Computed values

GaAs(110), 4.1 Å thin film by DFT-PBEsol -> CBM depth below vacuum 3.6 eV [measured: electron affinity = 4.07 eV (single crystal, (110) face, photoelectric threshold minus gap)]
K₂PtC₂(112̄0) [P3̄m1, no. 164], 7.8 Å thin film by DFT (r2SCAN) -> mean NN distance 2.031 Å, height difference between the highest and lowest nuclei in the film 5.056 Å, smallest interatomic separation 1.267 Å
Al₄P₂AsSb(010) [Cm, no. 8], 8.1 Å thin film by r2SCAN+rVV10 (remark: doubtful: it includes the strain energy of another functional's geometry) -> surface energy σ 0.9 J/m²
C [Fmmm, no. 69], neutral C interstitial, supercell of 24 atoms by DFT (LDA) (remark: doubtful: the moment doesn't fit the electron count, so bands are partly filled on this k-mesh) -> M_tot per cell 0.550 μB, largest local magnetic moment (spin contribution) 0.036 μB
TaMoS₃Te [P3m1, no. 156], neutral Ta vacancy defect, 24-atom simulation cell, with respect to the elemental phases by optB88-vdW (remark: doubtful: it includes the strain energy of another functional's geometry) -> formation enthalpy 5.3 eV
VSi2 [P3112], neutral V vacancy, 27-atom cell by DFT (r2SCAN) -> density of states N(E) averaged over approximately EF ± 0.4 eV 0.400 states/eV per atom
SeS5 [P1] by PBE+D3(BJ) -> volume per atom 24 Å³/atom
SnGe4STe4 [Cm] by rev-vdW-DF2 -> unit-cell parameter a 7.261 Å, unit cell dimension b 4.192 Å, c-axis lattice parameter 17.95 Å